Simulation summary

With DFT-r2SCAN, we obtain for interstitial B at the Si-terminated CoSi$_2$(111)/N-terminated WC-type TaN(0001) coincidence interface (one impurity atom per 0.86 nm², near-coincidence match of 7:12 surface cells, in-plane rotation 10.9°, misfit accommodated by straining TaN -2.2% and -2.2%) (remark: not checked against measurements; an idealized interface, with no sites tried inside the TaN; it's nearly two separate defects in one place; a lower structure may exist; the clean interface may be only metastable; on the faces it's nearly two separate defects; the conductor would break within itself first; the fracture surfaces are metastable) a free-surface segregation energy from its most stable form, which pushes one Co off its site into an interstice, in bulk CoSi2 (negative if bound) (solute on the CoSi2 fracture surface) of -0.78 eV.